First-principles data

At the r2SCAN level, HfTi3C4 in No. 221 shows a highest lattice vibrational frequency of 831 1/cm, an average phonon frequency ⟨ω⟩ of 417 1/cm, a T_D derived from the average phonon frequency of 800 K, a width of the widest forbidden frequency range between phonon bands of 0 1/cm, a zero-point energy of 77.5 meV/atom and a specific heat c_v at 298 K of 0.383 J g⁻¹ K⁻¹.

At the r²SCAN+rVV10 and r²SCAN level, AgIn5Se4S4 in No. 111 shows a mean energy of the longitudinal polar phonons of 24 meV.

At the r2SCAN level, MgSiF6 in No. 148 shows an average self-force constant of Mg of 187 N/m, an average self-force constant of Si of 643 N/m and an average self-force constant of F of 199 N/m.

At the r2SCAN level, Ca5Ir3O12 in P-62m (at 300 K) shows a frequency below which phonons contribute 50% of κ_L of 88 1/cm and a frequency below which phonons contribute 90% of κ_L of 211 1/cm.

According to r²SCAN+U, NiGeO2 in No. 1 has a calculated density of 5.40 g/cm3.

At the r²SCAN and r²SCAN+rVV10 level, matlockite-type BaIF in No. 129 shows an electronic part of the relative permittivity (ε_el) of 3.54, an ionic contribution to the dielectric constant of 5.17, an index of refraction of 1.88, a birefringence δ of 0.038, a sub-gap reflectivity R of 0.093 and an electronic part of the polarisability (α_el) of 9.35 Å³ per formula unit.

According to HSE06 + spin-orbit coupling, electrons in Zn2OS in I-42d has a thermoelectric power (TEP) at 300 K with doping of 1e+18 per cubic centimetre of -293 μV K⁻¹, a thermoelectric power (TEP) at 300 K with doping of 1e+19 per cubic centimetre of -120 μV K⁻¹ and a thermoelectric power (TEP) at 300 K with doping of 1e+20 per cubic centimetre of -31 μV K⁻¹.

According to r²SCAN+rVV10 and PBEsol+U, Zn4MnTe5 in Cm (remark: signs depend on the cell's orientation) has a piezoelectric coefficient e31 of -0.02 C m⁻², a piezoelectric coefficient e32 of 0.06 C m⁻², a piezoelectric coefficient e33 of -0.02 C m⁻² and a piezoelectric coefficient e35 of 0.02 C m⁻².

At the r2SCAN level, Y4Zr3O12 in P1 (remark: signs depend on the cell's orientation) shows a piezoelectric coefficient d11 of -0.1 pC/N, a piezoelectric coefficient d12 of 1.2 pC/N, a piezoelectric coefficient d13 of -0.4 pC/N, a piezoelectric coefficient d14 of -0.4 pC/N, a piezoelectric coefficient d15 of -0.4 pC/N and a piezoelectric coefficient d16 of -1.2 pC/N.

According to r²SCAN+rVV10, BiCuSe2 in No. 62 has a highest lattice vibrational frequency of 210 1/cm, an average phonon frequency ⟨ω⟩ of 119 1/cm, a T_D derived from the average phonon frequency of 228 K, a width of the widest forbidden frequency range between phonon bands of 8 1/cm, a zero-point energy of 22.1 meV/atom and a specific heat c_v at 298 K of 0.224 J g⁻¹ K⁻¹.

According to r2SCAN, Sc4TiN4 in No. 87 (remark: without LO-TO splitting) has a maximum zone-center phonon frequency (no LO-TO splitting) of 600 1/cm.

At the r2SCAN level, BaDy2PdO5 in No. 127 shows a one-dimensional rms displacement of Ba atoms at 298 K of 0.082 Å, a one-dimensional rms displacement of Dy atoms at 298 K of 0.064 Å, a one-dimensional rms displacement of Pd atoms at 298 K of 0.058 Å and a one-dimensional rms displacement of O atoms at 298 K of 0.088 Å.

At the HSE06 + spin-orbit coupling level, hole-type charge carriers in double perovskite NaCa2IO6 (remark: The holes are so heavy that they may hop rather than move in bands, which the calculation assumes) shows a thermoelectric power (TEP) at 300 K with doping of 1e+18 per cubic centimetre of 833 μV K⁻¹, a thermoelectric power (TEP) at 300 K with doping of 1e+19 per cubic centimetre of 634 μV K⁻¹, a thermoelectric power (TEP) at 300 K with doping of 1e+20 per cubic centimetre of 436 μV K⁻¹ and a thermoelectric power (TEP) at 300 K with doping of 1e+21 per cubic centimetre of 235 μV K⁻¹.

At the r2SCAN level, CuAsO3 in No. 148 (remark: has imaginary modes) shows a min. phonon freq. (imag. as negative) of -39 1/cm.

According to r2SCAN, NaYP2O7 in No. 4 has a highest lattice vibrational frequency of 1243 1/cm, a frequency of the highest longitudinal optical (LO) mode at the Γ point of 1242 1/cm, an average phonon frequency ⟨ω⟩ of 472 1/cm, a T_D derived from the average phonon frequency of 906 K, a width of the widest forbidden frequency range between phonon bands of 158 1/cm and a zero-point energy of 87.8 meV/atom.

According to r2SCAN, GePN3 in P21 has a calculated minimum direct band gap of 4.57 eV.

According to r²SCAN and r²SCAN+rVV10, orthorhombic HgO has a max. polar LO freq. of 664 1/cm.

According to HSE06 + spin-orbit coupling, In4AsP3 in Amm2 has a n_i at 600 K of 3e+14 per cm³ and a n_i at 900 K of 2e+16 per cm³.

At the r2SCAN level, the Rh 3d core level of Rh3Pt3B2 in Cmcm (reference: rhodium, in space group 225) shows a core-level binding energy referenced to the Fermi level of 307.05 eV, a binding energy shift ΔE_B of -0.15 eV, an initial-state core-level shift of -0.27 eV and a core-level shift due to final-state effects of 0.12 eV.

At the r2SCAN level, Mg6CdZnO8 in No. 123 shows an α_e of 1.71, an E_b (electron polaron) of 131 meV, an e⁻ polaron eff. mass of 0.47 m_0 and a mean energy of the longitudinal polar phonons of 75 meV.

At the r2SCAN level, Ca2MgF6 in No. 136 shows an average self-force constant of Ca of 168 N/m, an average self-force constant of Mg of 179 N/m and an average self-force constant of F of 98 N/m.

According to HSE06 + spin-orbit coupling, hole-type charge carriers in CaPd2F6 in No. 15 has a maximum power factor divided by relaxation time at 300 K of 10 ×10¹⁰ W/(m K² s), a maximum power factor divided by relaxation time at 600 K of 19 ×10¹⁰ W/(m K² s) and a maximum power factor divided by relaxation time at 900 K of 25 ×10¹⁰ W/(m K² s).

According to r²SCAN+rVV10, Nd4N2Te3 in No. 62 (at 300 K) has a lattice thermal conductivity of 1.2 W/m-K, an isotope-pure lattice thermal conductivity (LTC) of 1.2 W/m-K, a lattice thermal conductivity at a grain size of 100 nm of 0.99 W/m-K, a phonon thermal diffusivity of 0.87 mm²/s, an isochoric heat capacity per unit volume of 1.38 MJ/(m³ K) and a heat-capacity-weighted mean anharmonic linewidth relative to frequency (%) of 1.8.

According to HSE06 + spin-orbit coupling, negative charge carriers (e⁻) in HgCdTe2 in No. 31 has a thermoelectric power (TEP) at 600 K with doping of 1e+18 per cubic centimetre of -215 μV K⁻¹ and a thermoelectric power (TEP) at 600 K with doping of 1e+19 per cubic centimetre of -84 μV K⁻¹.